Compound, Space group, Case, Method, Remark, ²⁹Si isotropic hyperfine coupling constant [MHz], b(²⁹Si) (A∥ = a + 2b) [MHz]
diamond cubic Si, Fd-3m, "substitutional Fe dopant (FeSi), charge 0, spin 2, about Cs symmetry, nucleus: Si with 4 Si at 2.34 to 2.36 Å, 3.92 Å from the atom with the most spin, mean of 3 alike", PBEsol on HSE06 geometries, not a gapped ground state in this method; the isotropic part lacks core polarization, -5.42, -1.12
beta-Si3N4, P63/m, "Si-on-N antisite (SiN), charge +2, spin 1/2, on the N site with 3 Si at a mean 1.73 Å, about C1 symmetry, nucleus: Si with 3 N at 1.68 to 1.70 Å and 1 Si at 2.33 Å, 2.33 Å from the atom with the most spin", PBEsol on HSE06 geometries, the isotropic part lacks core polarization, -73.2, -15.9
4H-SiC, -, "vacancy–Al defect pair (VC–AlSi), 4H polytype, charge 0, spin 1/2, on the hexagonal site of C and the quasi-cubic site of Si, about Cs symmetry, nucleus: Si with 3 C at 1.87 to 1.88 Å, with the most spin", HSE06, the isotropic part lacks core polarization, -345, -49.1